Simulation summary

* Ru(CH3CH) adsorbed on the Ru(10-15) surface: RPBE//rev-vdW-DF2 (remark: the same calculation in rev-vdW-DF2 missed its lab check) energy of formation from Ru(s), CH4(g) and H2(g) 1.79 eV
* SiIN(CH3)2 on the Si-terminated C49-TiSi2(021) surface (a < c < b): optB88-vdW//rev-vdW-DF2 (remark: the same calculation in rev-vdW-DF2 missed its lab check) formation energy referenced to gas-phase CH4, NH3, SiH4, HI and H2 -0.51 eV
* O interstitial in 1:1:4 (In:Ga:Zn) amorphous In-Ga-Zn oxide, at a site where it rests at charge 0 as a peroxide ion, with O bonded to Zn at 1.94 Å, Zn at 2.02 Å, Zn at 2.26 Å, and O bonded to In at 2.11 Å, In at 2.19 Å, Fermi level at the conduction band minimum, against ½O2: r2SCAN (remark: a learned potential made the glass; not checked against measurements, and a related check on crystals missed; one site in one model) defect formation energy, q = 0 0.55 eV, defect formation energy, q = -2 -0.62 eV
* Ti(HBr)N adsorbed on N/Ti-terminated TiN(100): rev-vdW-DF2 (remark: this method missed its lab check; some starts fell apart, so it may be short-lived) ΔE_f [Ti(s), HBr(g), NH3(g), H2(g) reference] 0.52 eV
* CH2CHCH on Co/Si-terminated CoSi2(110): rev-vdW-DF2 (remark: this method missed its lab check) E_form using CH4 gas and H2 gas as references 2.23 eV
* Mo((CH3)3CN)2(N(CH3)2)2(NH3) adsorbed on Mo/N-terminated β-Mo2N(001): rev-vdW-DF2 (remark: this method missed its lab check; the program warned about an electronic state) ΔE_f [Mo(s), CH4(g), NH3(g), H2(g) reference] 4.67 eV
* CCN adsorbate on the aluminum-terminated (001) face of θ-CuAl2: r2SCAN+rVV10//rev-vdW-DF2 (remark: the same calculation in rev-vdW-DF2 missed its lab check) formation energy w.r.t. CH4(g) + NH3(g) + H2(g) 3.54 eV
* interstitial F in amorphous InGaZnO4 of low density (5.24 g/cm³), at a site where it rests at charge -1 as a fluoride ion, with F bonded to Ga at 1.96 Å, In at 2.38 Å, In at 2.54 Å, Fermi level at the conduction band minimum, against ½F2: HISS (remark: a learned potential made the glass; not checked against measurements; one site in one model) defect formation energy, q = -1 -3.71 eV
* CN adsorbed on the Rh(111) surface: r2SCAN+rVV10//rev-vdW-DF2 (remark: the same calculation in rev-vdW-DF2 missed its lab check; the slab's lower magnetic state isn't used) formation energy w.r.t. CH4(g) + NH3(g) + H2(g) 2.32 eV
* CH3N(CH)CH on Al/Ir-terminated IrAl(110): rev-vdW-DF2 (remark: this method missed its lab check) formation energy w.r.t. CH4(g) + NH3(g) + H2(g) 2.77 eV
* O atom adsorbed on Mo(110) at a CH2CHCH2 precoverage of 2.7 nm⁻², in-plane cell area 1.12 nm²: rev-vdW-DF2 (remark: this method missed its lab check on clean surfaces) E_form using H2O gas and H2 gas as references -1.85 eV, shift in adsorption energy vs. the clean surface (positive if weaker) -0.02 eV
* CHCHCCH/IrSi(011), Si-terminated, axes b < a < c: RPBE//rev-vdW-DF2 (remark: the same calculation in rev-vdW-DF2 missed its lab check) E_form using CH4 gas and H2 gas as references 5.80 eV
* Ni(CH2CHCH2)Cp adsorbed on Al/Ni-terminated NiAl(110): RPBE//rev-vdW-DF2 (remark: the same calculation in rev-vdW-DF2 missed its lab check) formation energy (against Ni(CH2CHCH2)Cp(g)) 0.18 eV, energy of formation from Ni(s), CH4(g) and H2(g) 10.81 eV
* CHCHCHC adsorbed on Si-terminated ZrSi2(021) (axes c < a < b): r2SCAN+rVV10//rev-vdW-DF2 (remark: the same calculation in rev-vdW-DF2 missed its lab check) E_form using CH4 gas and H2 gas as references 4.83 eV
* atomic H adsorbed on Ru/Si-terminated CsCl-type RuSi(110) precovered with 1.2 dmbd per nm², 1.7 nm² cell, dmbd: 2,3-dimethylbutadiene: RPBE//rev-vdW-DF2 (remark: the same calculation in rev-vdW-DF2 missed its lab check on clean surfaces) ΔE_f (vs. H2(g)) -0.24 eV
* CF adsorbed on the W(110) surface: optB88-vdW//rev-vdW-DF2 (remark: the same calculation in rev-vdW-DF2 missed its lab check) formation energy w.r.t. CH4(g) + HF(g) + H2(g) 0.87 eV
* B2 on Co/Si-terminated CoSi(100): rev-vdW-DF2 (remark: this method missed its lab check; the surface itself rearranges) E_form using BH3 gas and H2 gas as references -1.68 eV
* SiH3 adsorbed on Si-terminated MnP-type RhSi(011) (axes b < a < c): optB88-vdW//rev-vdW-DF2 (remark: the same calculation in rev-vdW-DF2 missed its lab check; some starts fell apart, so it may be short-lived) E_form using SiH4 gas and H2 gas as references -1.03 eV
* F interstitial in 2:3:1 (In:Ga:Zn) amorphous In-Ga-Zn oxide, site occupied as fluoride at defect charge -1, In cations 2.08, 2.14 and 2.63 Å from F, electron chemical potential at the CBM, ½F2 reference state: HSE06 (remark: a learned potential made the glass; not checked against measurements; one site in one model) defect formation energy, q = -1 -3.09 eV
* N_O in amorphous In-Ga-Zn-O (In:Ga:Zn = 2:1:3), at an O site with original Zn–O bonds of 1.94 and 1.97 Å and In–O bonds of 2.12 and 2.27 Å, E_F at the CBM, referenced to ½N2 and ½O2: r2SCAN (remark: a learned potential made the glass; not checked against measurements, and a related check on crystals missed; one site in one model) defect formation energy, q = +1 5.58 eV, defect formation energy, q = -1 4.26 eV
* interstitial O in amorphous In-Ga-Zn oxide (In:Ga:Zn = 1:4:1), at a site where it rests at charge 0 as a peroxide ion, with O bonded to Ga at 1.85 Å, and O bonded to Ga at 1.87 Å, Ga at 2.26 Å, Fermi level at the conduction band minimum, against ½O2: HSE06 (remark: a learned potential made the glass; not checked against measurements, and a related check on crystals missed; one site in one model) defect formation energy, q = 0 1.01 eV
* H interstitial at the SiO2/Si0.75Ge0.25(001) interface (Si0.75Ge0.25 strained to Si), 6.8 Å into the Si0.75Ge0.25 from interface 2, bonded to 1 Ge + 1 Si at charge +1, bonded to 1 Si at charge -1, Fermi level at the VBM of Si0.75Ge0.25, against H2 molecules: HSE06 (remark: one site in one model; its depth differs with its charge; not checked against measurements) formation energy (q = -1) 2.06 eV
* TaHI4/Al3Ta(110) (Al-terminated): rev-vdW-DF2 (remark: this method missed its lab check) energy of formation from Ta(s), HI(g) and H2(g) -5.76 eV
* H interstitial near the amorphous HfO2/amorphous Al2O3 interface, site in a-Al2O3 at 0.8 Å from interface no. 2, bound to 1 O in the +1 state and to 2 Hf in the -1 state, Fermi energy at the a-HfO2 valence band edge, vs. H2 molecules: HISS (remark: one site in one model; not converged with the cell's size; not checked against measurements) formation energy (q = -1) 4.26 eV